ωB97M-V//ωB97X-D3(BJ) predicts that the gas-phase dissociation Ti(NHtBu)(OMe)3 → Ti(OMe)3 + NHtBu (remark: not checked against measurements) has a bond dissociation energy (BDE) at 0 K of 3.15 eV.
CCSD(T)//ωB97X-D3(BJ) gives the gas-phase dissociation ScEt2(OH) → ScEt(OH) + C2H5 (remark: not checked against measurements) a bond dissociation energy (BDE) at 0 K of 2.93 eV.
B2GP-PLYP-D3(BJ)//ωB97X-D3(BJ) predicts that the reaction WCl$_5$(NiPr$_2$)(g) → WCl$_4$(NiPr$_2$)(g) + Cl(g) (remark: not checked against measurements) has a bond dissociation energy (BDE) at 0 K of 2.12 eV.
ωB97M-V//ωB97X-D3(BJ) gives the gas-phase dissociation Pd(MeCp)(allyl) → Pd(allyl) + MeCp (remark: not checked against measurements) a bond dissociation energy (BDE) at 0 K of 2.98 eV.
CCSD(T)//ωB97X-D3(BJ) gives the gas-phase dissociation Ta(NtBu)Br → Ta(NtBu) + Br (remark: not checked against measurements; includes a large, rough spin-orbit shift; a ground state's spin is unsure) a bond dissociation energy (BDE) at 0 K of 3.77 eV.
r²SCAN-D4//ωB97X-D3(BJ) predicts that the gas-phase dissociation CoFCl(tmeda) → CoCl(tmeda) + F (tmeda: tetramethylethylenediamine) (remark: not checked against measurements) has a bond dissociation energy (BDE) at 0 K of 5.07 eV.
CCSD(T)//ωB97X-D3(BJ) gives the gas-phase dissociation Co(CO)(NO)(NCMe) → Co(NO)(NCMe) + CO (NCMe: acetonitrile) (remark: not checked against measurements; some of this molecule's thresholds have a large triples correction) a bond dissociation energy (BDE) at 0 K of 1.38 eV.
ωB97M-V//ωB97X-D3(BJ) gives the gas-phase dissociation Ge(hmds)(OH) → Ge(OH) + hmds (hmds: bis(trimethylsilyl)amido) (remark: not checked against measurements) a bond dissociation energy (BDE) at 0 K of 3.91 eV.